{"formula": "hexagonal boron nitride", "case": "substitutional carbon impurity at the boron site next to a substitutional carbon impurity at the nitrogen site, at the measured lattice, charge -1, spin 1/2, about C2v symmetry, nucleus: B with 3 N at 1.42 to 1.45 Å, 4.35 Å from the atom with the most spin, mean of 2 alike", "xc": "PBEsol on HSE06 geometries", "¹¹B Fermi contact term A_iso [MHz]": 1.20, "axial part b of the boron-11 hyperfine tensor (where A∥ = a + 2b) [MHz]": 1.52, "e²qQ/h for ¹¹B [MHz]": 3.32, "integrated spin magnetization in the atom's Voronoi volume [electrons]": 0.021}